Calculated properties

r²SCAN+rVV10 gives a (100)-oriented surface of orthorhombic BeHg₂Te₃ [Cmc2₁] (19.6 Å film) (remark: doubtful: it includes the strain energy of another functional's geometry) a surface energy of 0.25 J/m².
r²SCAN+rVV10 predicts that triclinic Ti₂Pt₂SeS₃Te₄ [P1] has a density of states within about 0.4 eV of the Fermi level of 0.226 states/eV per atom and an energy of mixing from TiPtSe2Te2 and TiPtS2Te2 in the Cm structure of -4.951 meV/atom.
hybrid DFT (HSE06) gives substitutional Pd on the Fe site (Pd_Fe) (next to 8 Fe) in cubic Fe₃Si [Fm3̄m] (4.17% Pd) a density of states within about 0.4 eV of the Fermi level of 0.440 states/eV per atom, a spin polarisation near the Fermi level of -46.41 %, a net spin moment of the cell of 57.94 μB and a largest spin moment on one atom of 2.839 μB.
EAM (force field) predicts that rhombohedral Co₂Pt₂Ni₃ [R3m] (remark: without LO-TO splitting) has a top optical phonon of 295 cm⁻¹.
GAM predicts that Sc4IrCu2Al [R-3m] has a density of states within about 0.4 eV of the Fermi level of 0.686 states/eV per atom.
DFT-PBEsol gives the (10-11) surface of Rh4Ni [R-3m] (9.2 Å film) a surface energy of 2.77 J/m².
HISS predicts that substitutional Ag on the Pt site (Ag_Pt) in hexagonal PtAu₃ [P6̄m2] (1 in 9) (remark: doubtful) has a density of states within about 0.4 eV of the Fermi level of 0.332 states/eV per atom.
hybrid DFT (HSE06) gives a (100) slab of Au₃Sn₄ (about 8 Å thick (on the ordered crystal's own axes), with Bi for the outermost Sn) a work function of 4.14 eV.
DFT-PBEsol gives a neutral missing Ba atom (v_Ba) (site 1 of 2) in monoclinic Ba₂SrCaO₄ [P2/m] (32-atom cell, from the pure elements) a defect formation energy of 6.12 eV.
DFT (r2SCAN) predicts that a neutral missing La atom (v_La) (site 2 of 3) in orthorhombic La₅Si₂Te [Fmmm] (32-atom cell) (remark: doubtful: this method may have relaxed the cell to another structure than the given one) has a density of states within about 0.4 eV of the Fermi level of 0.967 states/eV per atom.
HSEsol gives a (112̄0)-oriented surface of trigonal RbScHgBr₆ [P312] (14.1 Å film) a theoretical smallest direct gap of 3.527 eV.
DFT (r2SCAN) gives substitutional Cu on the Cd site (Cu_Cd) in orthorhombic Fr₂CdTe₂ [Ibam] (1 in 6) a theoretical widest gap near the Fermi level of 1.509 eV and a theoretical gap between filled and empty levels of 0.221 eV.
r²SCAN+D3(BJ) gives neutral antisite In on the Sb sublattice (In_Sb) (site 4 of 5) in monoclinic In₇P₂Sb₅ [Cm] (42-atom cell) (remark: doubtful: the moment doesn't fit the electron count, so bands are partly filled on this k-mesh) a net spin moment of the cell of 0.882 μB and a largest spin moment on one atom of 0.084 μB.
DFT-PBEsol predicts that a (100) slab of Nb₃W₄Mo₄ (about 14 Å thick (on the ordered crystal's own axes), with Co for the outermost W) has a mean distance to the nearest neighbour of 2.564 Å, a height between the outermost atoms of 12.10 Å and a distance from a replaced site to the nearest atom of the rest of the film of 2.342 Å.
DFT (r2SCAN) gives tetragonal La₂Pt₂Pd₄B [I4/mmm] a lattice constant a of 6.069 Å, a lattice constant c of 8.578 Å, a density of 11.61 g/cm³, a mean distance to the nearest neighbour of 2.376 Å and a mean distance from Pt to its nearest neighbour of 2.109 Å.
hybrid DFT (HSE06) predicts that substitutional Bi on the Pt site (Bi_Pt) (site 4 of 4) in a sheet of Pt₄S₃Se₅ (12.5% Bi) (remark: doubtful: a hybrid seldom loses a moment, so this one has probably kept a false state from its start) has a theoretical widest gap near the Fermi level of 0.737 eV, a theoretical gap between filled and empty levels of 0.000 eV, a net spin moment of the cell of 0.000 μB and a largest spin moment on one atom of 0.000 μB.
PBEsol+DMFT predicts that a neutral missing Pt atom (Va_Pt) in tetragonal VFePtPd [I4̄m2] (32-atom cell) has a largest lasting moment of a d shell in the paramagnet of 2.426 μB and a largest instantaneous moment of a d shell of 2.696 μB.
DFT (LDA) gives Pb substituting for Si in TiSi2 [P3212] (1 in 18) (remark: doubtful: it includes the strain energy of another functional's geometry) a substitution energy of 2.47 eV.
DFT (r2SCAN) gives substitutional Co on the Fe site (Co_Fe) in monoclinic LiSr₂Fe₂N₃ [C2/c] (1 in 8) a substitution energy of 0.42 eV.
HSE12s gives a (100)-oriented surface of orthorhombic HgZnS₂ [Pna2₁] (10.2 Å film) a theoretical smallest direct gap of 2.229 eV.
optB88-vdW gives orthorhombic CsGaBr₄ [Pnma] a theoretical widest gap near the Fermi level of 3.305 eV and a theoretical gap between filled and empty levels of 3.305 eV.
DFT-PBEsol gives triclinic Ga₉Al₆P₃As₁₀Te₂ [P1] (close pair) (remark: doubtful: a label or description may not fit the structure that was computed) an interaction energy of the pair (negative for attraction) of 0.125 eV.
DFT-PBEsol predicts that substitutional Sc on the Nb site (Sc_Nb) in cubic Nb₃Ir [Pm3̄n] (1 in 24) has a substitution energy of 0.06 eV.
r²SCAN+SOC predicts that a neutral missing S atom (v_S) (site 1 of 5) in monoclinic Pb₁₀S₉Se [C2/m] (40-atom cell, from the pure elements) (remark: doubtful: it includes the strain energy of another functional's geometry) has a defect formation energy of 2.11 eV.